CdCr2SnO6 (R3)
functional: HSE06
mh* (harmonic average over directions): 3.597 m₀
highest spin moment of any atom: 2.636 Bohr magnetons

C2H6Zn (P2_1/c)
functional: mTASK
remark: doubtful
mh* (harmonic average over directions): 3.008 m₀

InB2N3 (P6_3/m)
functional: r²SCAN+SOC
mh* (harmonic average over directions): 1.662 m₀

Li3AcAs2 (P-3m1)
functional: r2SCAN
mh* (harmonic average over directions): 0.388 m₀

CdI2, nanosheet
functional: r2SCAN
remark: doubtful
mh* (harmonic average over directions): 0.732 m₀

ZrSn2O6 (P-31m)
functional: LDA
remark: doubtful
mh* (harmonic average over directions): 1.205 m₀

Sr4Zr3O10 (I4/mmm), +3% uniaxial strain along [100], other dimensions held
functional: r2SCAN
mh* (harmonic average over directions): 1.518 m₀
energy difference ΔE with respect to the unstrained lattice: 10.97 meV/atom
uniaxial tensile stress (negative in compression): 7.815 GPa

In2Ga2P3As (Pm)
functional: PBEsol
remark: doubtful: the gap is so narrow that the bands may be inverted
mh* (harmonic average over directions): 0.094 m₀